Computed values

As3Ba2Cu3Sr (R32), under uniaxial strain of -0.5% in the [11-20] direction by DFT-r2SCAN => average Poisson strain 0.112 %
PuTl3 (Pm-3m), biaxially strained by +4.5% in the (111) plane by DFT-PBEsol => average volume per atom 27 Å3/atom
Al5S4Se (Immm) by DFT-HSE06 => calculated bandgap 0.0 eV
BiCoGaInLa (P1) by PET-OMat-S (machine-learned potential) => average volume per atom 25 Å3/atom
Mg2S4Sn (Fd-3m) by LAK => CBM effective mass 0.19 m0
As3GaIn2 (C2/m) by PBEsol+D3(BJ) => calculated bandgap 0.0 eV
C15 Fe2Zr (Fd-3m) by DFT-PBEsol => E_f -0.3 eV per atom; vs measured: formation enthalpy -75 kJ/mol
Bi2O6Sr (P-31m) by DFT-HSE06 => lowest photon energy hν with α ≥ 10 μm⁻¹ 3.489 eV, spectral reflectance at 589 nm 12.38 %, n(589 nm) 2.086, absorption index k at 589 nm 0.000, n(193 nm) 2.009, absorption index k at 193 nm 0.582
Br6IRb (R-3m), constrained to the RbICl6 lattice by DFT-r2SCAN => average nearest-neighbor distance 2.768 angstrom, mean first-shell distance at the Br site 2.668 angstrom
BiBr2SbSr4 (P21/m) by DFT-r2SCAN => average volume per atom 38 Å3/atom
indium bismuthide (P2/m), P2/m configuration, 50% heteroatomic pairs by DFT-r2SCAN => unit-cell edge length a 7.132 angstrom, unit cell dimension b 5.687 angstrom, unit-cell parameter c 9.231 angstrom, theoretical density 8.939 g/cc, average nearest-neighbor distance 3.130 angstrom, β (conventional cell) 105.4 °
CoIn3 (P42/mnm), under uniaxial strain of +2.25% in the [110] direction by DFT-r2SCAN => energy difference ΔE with respect to the unstrained lattice 3.737 meV per atom, uniaxial tensile stress (negative in compression) 2.578 GPa